DFT results

IrCuAl3 (space group P3m1) by PET-OMat-S (machine-learned potential) => shear modulus (Hill average) 72.97 GPa, Young's modulus (Hill average) 184.7 GPa, elastic constant C11 224.2 GPa, elastic constant C12 93.30 GPa, elastic constant C13 66.72 GPa, elastic constant C33 284.1 GPa